Simulation summary

At the hybrid DFT (HSE06) level, an oxygen interstitial in c-indium sesquioxide (charge +1, spin 1/2, about C1 symmetry, nucleus: In with 6 O at 2.13 to 2.25 Å, 4.85 Å from the atom with the most spin) (remark: the isotropic part lacks core polarization) shows an isotropic ¹¹⁵In hyperfine coupling a of -4.25 MHz and an axial ¹¹⁵In hyperfine coupling b (A∥ = a + 2b) of 0.53 MHz.

At the hybrid DFT (HSE06) level, a vacancy of In next to a vacancy of O in InGaZnO4 (space group P2/m) (Ga and Zn ordered in rows, charge 0, spin 1/2, on the In site with 6 O at a mean 2.19 Å and the O site with 3 In and 1 Zn at a mean 2.12 Å, about Cs symmetry, nucleus: In with 6 O at 2.09 to 2.26 Å, 2.22 Å from the atom with the most spin, mean of 2 alike) (remark: the isotropic part lacks core polarization) shows an isotropic ¹¹⁵In hyperfine coupling a of -79.5 MHz and an axial ¹¹⁵In hyperfine coupling b (A∥ = a + 2b) of -2.16 MHz.